First-principles data

* gaseous FeO(OH)2, name: dihydroxooxoiron: ωB97M-V//ωB97X-D3(BJ) change in the anion's energy on relaxing from the neutral's geometry -0.47 eV
* ruthenium at the coincidence-lattice interface of molybdenum (110) with the oxygen-terminated (0001) face of α-quartz SiO₂, most stable interstitial site, one solute atom per 1.19 nm², matched at 17:6 surface cells, rotated by 4.7°, SiO₂ strained by -0.9% and -4.3%: r²SCAN (remark: not checked against measurements; an idealized interface, with no sites tried inside the SiO2; the partner has distorted) segregation energy from a substitutional site in bulk Mo (negative if bound) -0.80 eV
* gaseous FeCl(CO)3, name: tricarbonylchloroiron: ωB97M-V without VV10//ωB97X-D3(BJ) (remark: not checked against measurements; a ground state's spin is unsure) mean static electronic polarizability 13.2 Å³
* gas-phase dissociative electron attachment e⁻ + Y(iPr-fmd) → Y + iPr-fmd⁻, iPr-fmd: N,N'-diisopropylformamidinato: ωB97M-V//ωB97X-D3(BJ) (remark: not checked against measurements; an atom's spin-orbit lowering may be too small) thermochemical threshold energy at 0 K 2.61 eV